* CaTi4N6 (Cmcm): DFT (r2SCAN) shear modulus 137 GPa, Young's modulus 338 GPa
* PbAl<sub>2</sub>S<sub>4</sub> (#66): DFT (r2SCAN) shear modulus 23 GPa, Young's modulus 58 GPa
* ZnGa<sub>2</sub>GeN<sub>4</sub> (#121): r2SCAN+rVV10 shear modulus 107 GPa, Young's modulus 273 GPa
* LiZn<sub>3</sub>Ga (#63): r2SCAN+rVV10 shear modulus 44 GPa, Young's modulus 108 GPa
* Al<sub>15</sub>RhGe<sub>16</sub>O<sub>48</sub> (#149): DFT (r2SCAN) shear modulus 75 GPa, Young's modulus 192 GPa
* Ti<sub>63</sub>Bi (#42): DFT (PBEsol) shear modulus 44 GPa, Young's modulus 117 GPa
* Rb2Ti2Se5 (C2/c): r2SCAN+rVV10 shear modulus 16 GPa, Young's modulus 40 GPa
* Mn<sub>2</sub>Co<sub>3</sub>Ga (#65): DFT (r2SCAN) shear modulus 108 GPa, Young's modulus 271 GPa
* FeZr24W7N48 (Cm): DFT (r2SCAN) shear modulus 81 GPa, Young's modulus 213 GPa
* Rb3OCl (Pnma): r2SCAN+rVV10 shear modulus 9 GPa, Young's modulus 24 GPa
* Mn5Ge2Si (Cmcm): DFT (r2SCAN) shear modulus 72 GPa, Young's modulus 182 GPa
* Ti<sub>4</sub>SiN<sub>3</sub> (#194): r2SCAN+rVV10 shear modulus 153 GPa, Young's modulus 378 GPa
* NiPtSi2 (Pmc21): DFT (r2SCAN) shear modulus 93 GPa, Young's modulus 239 GPa
* InAsSe (#62): r2SCAN+rVV10 shear modulus 13 GPa, Young's modulus 33 GPa
* SmFe4Co (P-6m2): DFT (r2SCAN) shear modulus 65 GPa, Young's modulus 167 GPa
* TiTa<sub>3</sub>Co<sub>2</sub> (#42): DFT (r2SCAN) shear modulus 59 GPa, Young's modulus 163 GPa